Simulation summary

Q: What does HSE06 give for N substituting for C in Y2MnAuC in P4/mmm (1 in 6)?
A: The net magnetic moment of the simulation cell (spin only) is 0.000 μ_B and the maximum spin magnetic moment on a single atom is 3.515 μ_B.

Task: estimate the HSE06 result for the (11-20) surface of CsCaInBr6 in P312 (14.4 Å film).
Answer: electron affinity χ 3.9 eV

Task: estimate the MS0 result for the (110) surface of CaPtAl4 in Cmcm (4.0 Å film) (remark: doubtful).
Answer: density of states N(E) averaged over approximately E_F ± 0.2 eV 0.512 states/eV per atom

Q: What does r2SCAN give for Sn incorporated on the Nb sublattice in C6NbTa4Ti in #25 (1 of 4 replaced)?
A: The cell parameter a is 3.149 Å, the lattice constant b is 4.462 Å, the lattice constant c is 9.447 Å, the average distance from the dopant site to its 6 nearest neighbors is 2.258 Å and the relative change in mean atomic volume is 0.728 %.